Simulation summary

- NH2- and NH-covered beta-phase Si3N4(0001) (6.0 and 6.0 per nm², respectively), C atom (in a molecule with no bond to the surface; bonded to 3 H and C; one of 6 alike) of intact adsorbed W(NtBu)2(NMe2)2, adsorbate coverage of 0.67 per nm²: PBEsol ΔSCF on r²SCAN+rVV10 geometries (remark: its lab check passed, but had no case like this) core-level C 1s binding energy (from the vacuum level of the adsorbate-free surface, calibrated to one measured line) 289.09 eV
- hydroxylated α-Al2O3(0001), with 15.3 bridging OH per nm², C atom (in a molecule with no bond to the surface; bonded to 3 H and C; one of 2 alike) of intact adsorbed Ru(EtCp)2, coverage 0.73 per nm²: HSE06 ΔSCF on r²SCAN+rVV10 geometries (remark: its lab check passed, but had no case like this) core-level C 1s binding energy (from the vacuum level of the adsorbate-free surface, calibrated to one measured line) 289.32 eV